Computed values

We ran HSE06 on orthorhombic LaLuTiO5 (Pnma, no. 62) and found that its V/N is 14.1 Å³ per atom.

We ran HSE06+D3 on rhombohedral ScGeSe3 (R-3, no. 148) and found that its V/N is 23.5 Å³ per atom.

When hexagonal Hf5Ni15C (P63mc, no. 186) (treated as non-magnetic) is calculated with r²SCAN, the V/N is 12.4 Å³ per atom.

When triclinic Ag8CuMg15Ga7TiS32 (P1, no. 1) is calculated with r²SCANh, the V/N is 22.0 Å³ per atom.

When triclinic KGd11BiCu3O24 (P1, no. 1) is calculated with HSE06, the V/N is 13.9 Å³ per atom.

We ran r²SCAN+U on Ni27Os2O30 (P-1) and found that its V/N is 9.4 Å³ per atom.

We ran r²SCAN+rVV10 on orthorhombic K4IrCuSn9 (Fmm2, no. 42) and found that its V/N is 33.9 Å³ per atom.

When trigonal Hf2CuB3 (P-3m1, no. 164) is calculated with r²SCAN, the V/N is 11.5 Å³ per atom.

We ran r²SCAN on rhombohedral Fe4Co3Pt (R-3m, no. 166) and found that its V/N is 12.2 Å³ per atom.

When cubic MgHf3N4 (Pm-3m, no. 221) is calculated with r²SCAN, the V/N is 11.3 Å³ per atom.

We ran r²SCAN+D4 on monoclinic diyttrium tritelluride (C2/m, no. 12) and found that its V/N is 34.9 Å³ per atom.

We ran r²SCAN+rVV10 on cubic La3Cu3As4 (I-43d, no. 220) and found that its V/N is 20.7 Å³ per atom.

When SrLa2Se4 (I-42d) is calculated with r²SCAN, the V/N is 27.5 Å³ per atom.

We ran r²SCAN on monoclinic Ta3Ag (C2/m, no. 12) and found that its V/N is 17.9 Å³ per atom.

We ran PBE0 on orthorhombic ZrTcC2 (Pnma, no. 62) and found that its V/N is 11.1 Å³ per atom.

When rhombohedral NaDyTe2 (R-3m, no. 166) is calculated with r²SCAN+rVV10, the V/N is 30.9 Å³ per atom.